First-principles data

## titanium disilicide (TiSi2) [Fddd], C54 phase, b < a < c, (011)[01-1] shear, all other stress components relaxed
PBEsol results
shear component of the Cauchy stress at an imposed shear strain of 1.4%: 1.95 GPa
shear component of the Cauchy stress at an imposed shear strain of 3.5%: 4.79 GPa
shear component of the Cauchy stress at an imposed shear strain of 7%: 9.16 GPa
shear component of the Cauchy stress at an imposed shear strain of 10.5%: 13.3 GPa
shear component of the Cauchy stress at an imposed shear strain of 14%: 17.2 GPa
shear component of the Cauchy stress at an imposed shear strain of 17.5%: 20.0 GPa

## InP [F-43m], ordered alloy with Ga on 1 of 8 In sites, neutral In7GaP8 cell of symmetry F-43m, in shear on (111) along [11-2], other stresses relaxed
PBEsol results
shear component of the Cauchy stress at an imposed shear strain of 21%: 3.65 GPa
shear component of the Cauchy stress at an imposed shear strain of 24.5%: 3.92 GPa
shear component of the Cauchy stress at an imposed shear strain of 28%: 4.09 GPa
shear component of the Cauchy stress at an imposed shear strain of 31.5%: 4.15 GPa
shear component of the Cauchy stress at an imposed shear strain of 35%: 4.10 GPa
shear component of the Cauchy stress at an imposed shear strain of 38.5%: 3.90 GPa

## aluminium nitride (AlN) [P63mc], periodically ordered alloy containing 1 Fe_Al per 8 Al lattice sites, wurtzite, charge-neutral Al7FeN8 supercell, space group P3m1, (10-10)[-12-10] shear, other stress components relaxed
PBEsol results
shear component of the Cauchy stress at an imposed shear strain of 21%: 15.6 GPa
shear component of the Cauchy stress at an imposed shear strain of 24.5%: 15.3 GPa
shear component of the Cauchy stress at an imposed shear strain of 28%: 13.1 GPa

## hafnium dioxide (HfO2) [P21/c], shear along [-100] on (011) with the remaining stresses relaxed, baddeleyite cell with a < b < c and β = 100°
r²SCAN results
shear component of the Cauchy stress at an imposed shear strain of 1.4%: 1.56 GPa
shear component of the Cauchy stress at an imposed shear strain of 3.5%: 3.97 GPa
shear component of the Cauchy stress at an imposed shear strain of 7%: 7.99 GPa
shear component of the Cauchy stress at an imposed shear strain of 10.5%: 11.9 GPa
shear component of the Cauchy stress at an imposed shear strain of 14%: 15.5 GPa
shear component of the Cauchy stress at an imposed shear strain of 15.8%: 16.9 GPa